| Compound | System | Theory | Remark | Isotropic ¹H HFCC a_iso [MHz] | Axial component b of the ¹H hyperfine tensor (with A∥ = a + 2b) [MHz] | Integrated spin magnetization in the atom's Voronoi volume [electrons] |
|---|---|---|---|---|---|---|
| monoclinic O₂Zr | H-Mg pair (Hᵢ–Mg_Zr), charge 0, spin 1/2, about C1 symmetry, nucleus: H with 1 O at 0.99 Å, 1 Mg at 2.12 Å and 1 Zr at 2.50 Å, part of the defect, 2.94 Å from the atom with the most spin | r2SCAN on HSE06 geometries | this charge is never the stable one | -0.72 | 2.20 | 0.000 |